Computed values

Q: What does DFT-r2SCAN give for RbB2AsO6 (No. 33) (temperature: 300)?
A: The lattice thermal conductivity κ_L in the c direction at room temperature from the phonon BTE with the r2SCAN functional is 1.89 W/(m K).

Q: What does DFT-r2SCAN give for HfRu2Si (No. 225) (temperature: 300)?
A: The lattice thermal conductivity κ_L in the c direction at room temperature from the phonon BTE with the r2SCAN functional is 16.04 W/(m K).